Computed values

| Compound | Space group | System | Functional | Remark | Result |
|---|---|---|---|---|---|
| 2H-molybdenum diselenide | P6$_{3}$/mmc | molybdenum-site barium | DD-RSH-CAM | - | (−1/−2) defect level above the top of the valence band 0.90 eV; (−1/−2) defect level below the bottom of the conduction band 0.49 eV |
| alpha-quartz silicon dioxide | - | pair made of silicon-site aluminum and silicon-site magnesium, ground-state configuration in each charge state | HSE06 hybrid DFT | the pair may not be bound; its two charges lie on unlike sites or axes; not checked against measurements | (−1/−2) defect level above the top of the valence band 3.40 eV |
| sapphire (aluminum oxide) | - | aluminum-site rhenium, μ$_{tot}$(q = 0) = 2 μB, μ$_{tot}$(q = -1) = 1 μB | HSE06 hybrid DFT | - | (0/−1) defect level above the top of the valence band 6.04 eV; (0/−1) defect level below the bottom of the conduction band 2.07 eV |
| In3AlAs4 | P-43m | Nb on In's site, an ordered alloy | r²SCAN+rVV10 with HSE06 band edges | spin-orbit coupling matters here, and is left out; less sure for a partly filled d or f shell | (+1/0) defect level above the top of the valence band 0.60 eV; (+1/0) defect level below the bottom of the conduction band 0.43 eV |
| ordered Hf$_{0.5}$Zr$_{0.5}$O$_{2}$ | Pc | pair made of oxygen-site fluorine and the hydrogen interstitial, O site, 1 Hf + 2 Zr neighbours at a mean 2.11 Å, net moment 0 μB at charge +2 and 1 μB at charge +1 | HSE06 hybrid DFT | one charge is never the lowest (negative U); the pair isn't bound at some charges | (+2/+1) defect level above the top of the valence band 5.10 eV; (+2/+1) defect level below the bottom of the conduction band 0.51 eV |
| 4H-silicon carbide | - | pair made of carbon-site boron and silicon-site beryllium, ground-state configuration in each charge state | r2SCAN meta-GGA | the pair may not be bound; one charge would lose its carrier to a band; not checked against measurements | (−2/−3) defect level above the top of the valence band 2.69 eV; pressure derivative of the (-2/-3) level position above the valence-band maximum 4 meV/GPa; pressure coefficient of the (-2/-3) transition level relative to the conduction band, as depth below the CBM -2 meV/GPa |
| gallium(III) arsenide | - | pair made of antisite gallium on the arsenic sublattice and arsenic-site silicon, ground-state configuration in each charge state | r2SCAN meta-GGA | the spin is unsure; one charge would lose its carrier to a band | (+1/0) defect level above the top of the valence band -0.01 eV; pressure derivative of the (+1/0) level position above the valence-band maximum -8 meV/GPa; pressure coefficient of the (+1/0) transition level relative to the conduction band, as depth below the CBM 119 meV/GPa |
| monoclinic hafnia | P2$_{1}$/c | pair made of hafnium-site strontium and an oxygen vacancy, O site with 3 Hf ligands, mean bond length 2.08 Å, net spin moment 0 μB when the charge is 0 and 1 μB when it is -1 | HISS | this method missed its lab check | (0/−1) defect level above the top of the valence band 5.00 eV; (0/−1) defect level below the bottom of the conduction band 1.57 eV |
| luzonite Ga$_{0.75}$Al$_{0.25}$As | P$\bar{4}$3m | gallium-site germanium, chemically ordered alloy | DD-RSH-CAM | a less sure level; a charge may not be stable; this method missed its lab check | (+1/0) defect level above the top of the valence band 1.71 eV; (+1/0) defect level below the bottom of the conduction band 0.18 eV; (0/−1) defect level above the top of the valence band 1.84 eV; (0/−1) defect level below the bottom of the conduction band 0.05 eV |
| magnesia | - | magnesium-site technetium, μ$_{tot}$(q = 0) = 1 μB, μ$_{tot}$(q = -1) = 0 μB | HSE06 hybrid DFT | - | (0/−1) defect level above the top of the valence band 5.22 eV; (0/−1) defect level below the bottom of the conduction band 1.32 eV |
| stibnite Sb2S3 | Pnma | interstitial Ti | G0W0@r²SCAN + r²SCAN+rVV10 relaxation energies | a lower state may be missing; less sure for a partly filled d or f shell; a charge may not be stable; the guest may have taken a host atom's site; not converged with the cell's size; not checked against measurements | (0/−2) defect level above the top of the valence band 1.59 eV |
| α-bismuth(III) telluride | - | nickel interstitial | G0W0@r²SCAN + r²SCAN+rVV10 relaxation energies | a lower state may be missing; spin-orbit coupling matters here, and is left out; less sure for a partly filled d or f shell; a charge may not be stable; not converged with the cell's size; not checked against measurements | (+1/0) defect level above the top of the valence band 0.50 eV |
| cristobalite-like germanium diselenide | I$\bar{4}$2d | germanium-site copper | G0W0@r²SCAN + r²SCAN+rVV10 relaxation energies | less sure for a partly filled d or f shell; a charge may not be stable; an unsure finite-size correction; not converged with the cell's size; not checked against measurements | (−2/−3) defect level above the top of the valence band 2.55 eV |
| α-tellurium dioxide | - | tellurium-site silver | G0W0@r²SCAN + r²SCAN relaxation energies | less sure for a partly filled d or f shell; the host's gap may be too narrow; not converged with the cell's size; not checked against measurements | (−1/−2) defect level above the top of the valence band 1.50 eV; (−2/−3) defect level above the top of the valence band 1.98 eV |
| bixbyite In2O3 | Ia-3 | interstitial F | r²SCAN with HSE06 band edges | a lower state may be missing; the guest may have taken a host atom's site; the host's gap may be too narrow; the carriers probably lie mostly on the host's atoms | (+1/−1) defect level above the top of the valence band 1.29 eV; (+1/−1) defect level below the bottom of the conduction band 1.31 eV |
| gallium(III) nitride | - | pair made of gallium-site manganese and nitrogen-site sulfur, ground-state configuration in each charge state | DD-r²SCAN | its two charges lie on unlike sites or axes; not checked against measurements | (+1/0) defect level above the top of the valence band 1.43 eV; pressure derivative of the (+1/0) level position above the valence-band maximum 13 meV/GPa; pressure coefficient of the (+1/0) transition level relative to the conduction band, as depth below the CBM 25 meV/GPa |
| α-quartz germania | - | germanium-site manganese | DD-RSH-CAM | less sure for a partly filled d or f shell; the host's gap may be too wide; this method missed its lab check | (+1/0) defect level above the top of the valence band 2.30 eV; (+1/0) defect level below the bottom of the conduction band 6.08 eV; (0/−1) defect level above the top of the valence band 4.02 eV; (0/−1) defect level below the bottom of the conduction band 4.36 eV; (−1/−2) defect level above the top of the valence band 6.67 eV; (−1/−2) defect level below the bottom of the conduction band 1.71 eV |
| substitutional Rh on the Pt site adjacent to a Se vacancy in freestanding single-layer 1T-PtSe$_{2}$ | - | - | dielectric-dependent range-separated hybrid r²SCAN | such values missed their lab check | (+1/0) defect level above the top of the valence band 0.52 eV; (+1/0) defect level below the bottom of the conduction band 1.96 eV; Fermi-level position of the +1/0 charge-state transition, with the vacuum level as zero -5.92 eV; (0/−1) defect level above the top of the valence band 1.46 eV; (0/−1) defect level below the bottom of the conduction band 1.01 eV; Fermi-level position of the 0/-1 charge-state transition, with the vacuum level as zero -4.98 eV |
| ordered AlSb$_{0.5}$As$_{0.5}$ | P$\bar{4}$m2 | aluminum-site gold, chemically ordered alloy | HSE06 hybrid DFT | spin-orbit coupling matters here, and is left out; less sure for a partly filled d or f shell; a charge may not be stable | (−1/−2) defect level above the top of the valence band 1.10 eV; (−1/−2) defect level below the bottom of the conduction band 0.24 eV |
| cubic scandia | - | palladium interstitial | G0W0@r²SCAN + r²SCAN relaxation energies | a lower state may be missing; less sure for a partly filled d or f shell; an unsure finite-size correction; the host's gap may be too narrow; not converged with the cell's size; not checked against measurements | (+4/+3) defect level above the top of the valence band 1.05 eV |
| HfSiO4 | I41/amd | vanadium (V, which isn't a vacancy) on Hf's site, net spin 1 μB at charge 0 and 2 μB at charge -1 | r2SCAN meta-GGA | this method missed its lab check | (0/−1) defect level above the top of the valence band 2.16 eV; (0/−1) defect level below the bottom of the conduction band 3.83 eV |
| rhombohedral bismuth(III) selenide | R$\bar{3}$m | phosphorus interstitial | DD-RSH-CAM | a lower state may be missing; spin-orbit coupling matters here, and is left out; this method missed its lab check | (+3/+1) defect level above the top of the valence band 0.66 eV; (+3/+1) defect level below the bottom of the conduction band 0.09 eV |
| ordered Mg$_{0.125}$Zn$_{0.875}$Se | F$\bar{4}$3m | phosphorus interstitial, chemically ordered alloy | G0W0@r²SCAN + r²SCAN relaxation energies | a lower state may be missing; the host's gap may be too narrow; not converged with the cell's size; not checked against measurements | (+1/0) defect level above the top of the valence band 1.63 eV; (0/−1) defect level above the top of the valence band 1.90 eV |
| m-zirconium dioxide | - | zirconium-site vanadium, μ$_{tot}$(q = +1) = 0 μB, μ$_{tot}$(q = 0) = 1 μB | r2SCAN meta-GGA | this method missed its lab check | (+1/0) defect level above the top of the valence band 1.52 eV; (+1/0) defect level below the bottom of the conduction band 2.63 eV |